First-principles data

Task: estimate the r²SCAN result for hexagonal Mg15Sb in P-6m2, #187.
Answer: reflectance at 450 nm 86 %, reflectance at 550 nm 86 %, reflectance at 633 nm 85 % and reflectance at 650 nm 85 %

Q: What does r²SCAN give for orthorhombic Y3RhPt2GaSn2 in Amm2, #38?
A: The reflectance at 450 nm is 47 %, the reflectance at 550 nm is 50 %, the reflectance at 633 nm is 46 % and the reflectance at 650 nm is 46 %.